Within HISS, N on Si's site with added H near the interface of nitrided SiO2 on Si(001) (2.6 Å from interface 1 on the Si side) (remark: one site in one model; shallow levels aren't counted; the passivant doesn't stay bonded at the defect; includes a wider rearrangement of the stack) is found to have a most stable defect charge state with the Fermi energy at the top of the silicon valence band of 2 e and a thermodynamically stable charge state for EF at the Si CBM of -1 e.
Within HSE06, an O vacancy near the interface of HfO2/SiO2 on Si(001) (2.8 Å into the amorphous HfO2 from interface 3, the second interface of SiO2 with HfO2, at a site bonded to 4 Hf) (remark: one site in one model; shallow levels aren't counted; the defect moves or rebonds away from this site; a lower structure may be missing) is found to have a most stable defect charge state with the Fermi energy at the top of the silicon valence band of 2 e and a thermodynamically stable charge state for EF at the Si CBM of 0.00 e.
Within HSE06, an O-vacancy center plus extra H in the near-interface region of the Si4O5N2/Si(001) structure (depth in a-Si4O5N2 = 4.7 Å, relative to interface 1) (remark: one site in one model; shallow levels aren't counted) is found to have a most stable defect charge state with the Fermi energy at the top of the silicon valence band of 1 e and a thermodynamically stable charge state for EF at the Si CBM of 0.00 e.
Within r2SCAN, a Si vacancy with added 3 H near the interface of Si2N2O on Si(001) (3.5 Å into the Si from interface 1) (remark: one site in one model; shallow levels aren't counted; includes a wider rearrangement of the stack; a broken-symmetry spin state) is found to have a most stable defect charge state with the Fermi energy at the top of the silicon valence band of 1 e and a thermodynamically stable charge state for EF at the Si CBM of 0.00 e.
an O vacancy near the interface of a ZrO2 and SiO2 bilayer on Si(001), ZrO2 outermost (0.8 Å into the a-SiO2 layer from interface 3, its second interface with ZrO2, bonded to 1 Si and 2 Zr) was studied in TASK (remark: one site in one model; shallow levels aren't counted; a nearby site is lower; a lower state of another sort isn't counted), where its most stable defect charge state with the Fermi energy at the top of the silicon valence band equals 2 e and its thermodynamically stable charge state for EF at the Si CBM equals 0.00 e.